crystal & symmetry & method & electronic band gap (DFT, GLLB-SC) [eV] \\
\hline
Sr2BiTe2 & Pmn2_1, #31 & GLLB-SC & 0.11 \\
BaTe2 & I4/mcm, #140 & GLLB-SC & 1.06 \\